The (110) facet of magnesium lanthanum oxide MgLa2O4 in Cmce (7.5 Å film) was studied in HSE06 hybrid DFT, where its surface energy equals 1.27 J/m². Within r2SCAN meta-GGA, BaCa2Mg in P4mm is found to have a formation energy per atom of -0.02 eV/atom. Within DFT-LDA, intermetallic Hf3Ti2In in Cmmm is found to have a theoretical band gap of 0.00 eV. The (001) facet of intermetallic TiCu4 in Pnma (12.8 Å film) was studied in vdW-DF-cx, where its density of states within about 0.2 eV of the Fermi energy equals 0.587 states/eV per atom. Within MACE-MPA-0 (machine-learned potential), Ac2Cu2O2SeS in Imma is found to have a compression modulus of 67 GPa. Measurements on Co0.4Ni0.6 (alloy, Fm-3m) find a Young's modulus of 199.07 GPa (film, electrodeposited). intermetallic Co2Ni3 in I4/mmm was studied in EAM (force field), where its Hill-averaged shear modulus GH equals 76.35 GPa, its Hill-averaged Young's modulus equals 200.7 GPa, its stiffness matrix element C11 equals 310.2 GPa, its stiffness matrix element C12 equals 79.04 GPa, its stiffness matrix element C13 equals 152.2 GPa and its stiffness matrix element C33 equals 232.9 GPa. Within r²SCAN+rVV10, the (110) facet of intermetallic Ti2CrRh in P4/mmm (10.6 Å film) is found to have a theoretical band gap of 0.00 eV. Within r2SCAN meta-GGA, L12 Pt3Ag is found to have a density of states within about 0.4 eV of the Fermi energy of 0.801 states/eV per atom. The (110) facet of intermetallic Zr4TiIn5 in P4/mmm (4.4 Å film) was studied in r2SCAN meta-GGA, where its electron work function equals 3.96 eV. Within r2SCAN meta-GGA, the (010) facet of ruthenium silicide Ru2Si in Pnma (4.0 Å film) is found to have a surface energy of 2.37 J/m². Ag3AsS4 in Pmn21 was studied in mTASK, where its median optical transition energy equals 5.794 eV. Cl substituting for S in In5Te2Se2S in R3m (1 in 4) was studied in HSE06 hybrid DFT, where its density of states within about 0.4 eV of the Fermi energy equals 0.260 states/eV per atom. Within PET-OMat-S (machine-learned potential), Pb substituting for Ag in Ti2Ag in I4/mmm (1 in 9) is found to have a substitution energy of 0.17 eV. The (110) surface of CoPd3 in P4/mmm (7.6 Å film) was studied in PBEsol+SOC, where its density of states within about 0.2 eV of the Fermi energy equals 1.291 states/eV per atom, its max. atomic spin moment ms equals 2.136 μB and its largest magnitude of the atomic orbital moment μL equals 0.143 μB. Within HSE06 hybrid DFT, the (10-10) surface of La6IrCo in R-3 (7.8 Å film) (remark: doubtful: it includes the strain energy of another functional's geometry) is found to have a surface energy of 0.59 J/m². Within r2SCAN meta-GGA, the (100) facet of intermetallic Cu8In in I4/mmm (11.6 Å film) is found to have a theoretical band gap of 0.00 eV. An Al-on-Si substitution in yttrium copper silicide Y2Cu3Si in Pmm2 (1 in 4) was studied in r²SCAN+SOC, where its density of states within about 0.4 eV of the Fermi energy equals 0.539 states/eV per atom. Within HSE06 hybrid DFT, Zn4Sn4AsP5Sb2 in P1 (remark: doubtful: it includes the strain energy of another functional's geometry) is found to have a mixing enthalpy with respect to C2 Zn2Sn2As3Sb and C2 Zn2Sn2P3Sb of -0.603 meV atom⁻¹. Within DFT (PBEsol), the (110) facet of intermetallic MgAu2Bi in P4/mmm (4.8 Å film) is found to have a theoretical band gap of 0.00 eV. A P-on-S substitution in Y8CTe3S3 in R-3m (1 in 6) was studied in HSE06 hybrid DFT, where its substitution energy equals 0.57 eV. UNCl in P4/nmm was studied in optB86b-vdW+U, where its max. atomic spin moment ms equals 1.999 μB. Within r²SCAN+rVV10, an Au-on-Mg substitution (site 1 of 3) in magnesium zinc oxide Mg2ZnO3 in Cmmm (1 in 16) is found to have a net magnetic moment of the simulation cell (spin only) of 1 μB and a max. atomic spin moment ms of 0.526 μB. A neutral Zn vacancy (6-fold site) in LaTi2Zn9 in C2/m (36-atom cell, from the pure elements) was studied in r2SCAN meta-GGA, where its energy of formation equals 1.41 eV. The (001) facet of La5P4S in I4/mmm (14.9 Å film) was studied in SevenNet-0 (machine-learned potential), where its surface energy equals 0.57 J/m². Within DFT (PBEsol), the (11-20) surface of WTi2VC4 in R3m (4.5 Å film) is found to have a surface energy of 3.60 J/m². The (010) surface of double perovskite Ca2FeOsO6 in P21/c (8.3 Å film) was studied in HSE06 hybrid DFT (remark: doubtful), where its ionization potential (IP) equals 5.64 eV. Sr2AsCl in R-3m was studied in PET-OMat-S (machine-learned potential), where its Hill-averaged shear modulus GH equals 17.25 GPa, its Hill-averaged Young's modulus equals 42.64 GPa, its stiffness matrix element C11 equals 58.71 GPa, its stiffness matrix element C12 equals 18.63 GPa, its stiffness matrix element C13 equals 13.07 GPa and its stiffness matrix element C33 equals 40.47 GPa. A Sr-on-La substitution in La2Ni2GeAs in P-6m2 (1 in 8) was studied in HSE06 hybrid DFT, where its density of states within about 0.4 eV of the Fermi energy equals 0.466 states/eV per atom. A Nb-on-U substitution in cesium uranium sulfide Cs2US4 in I4/mmm (1 in 5) was studied in M05 (remark: doubtful: the k-mesh, or the interpolation on it, may be too coarse), where its theoretical largest gap near EF equals 1.273 eV. The (11-20) facet of rubidium cerium selenide RbCeSe2 in R-3m (4.3 Å film) was studied in CHGNet 0.3.0 (machine-learned potential), where its surface energy equals 0.33 J/m². Ti substituting for V (site 2 of 2) in V3Mo5 in P4/mmm (16.7% Ti) was studied in LAK, where its density of states within about 0.4 eV of the Fermi energy equals 0.682 states/eV per atom. Within r2SCAN meta-GGA, the (110) facet of intermetallic ScZr4Cu in P4/mmm (4.5 Å film) is found to have a mean nearest-neighbour distance of 2.793 Å, a distance between the top and bottom atomic planes of the slab of 2.179 Å and a separation of the closest pair of atoms of 2.597 Å.